compound; system; method; remark; solution energy at the lowest site (from the free gas, negative if bound, median over 5 cells) [eV]
organosilicate glass (SiCOH) with CH3/Si = 1/3 (Si30C10O55H30 model); one HCl molecule; PBE0-D3(BJ) on r²SCAN+rVV10 geometries; "not checked against measurements; the glass is a bond-switching model"; -0.44